Simulation summary

HSE06 gives In substituting for Sn (site 3 of 4) in La3Ru2Sn7 (space group P2/m) (1 in 14) a substitution energy E_sub of 0.30 eV.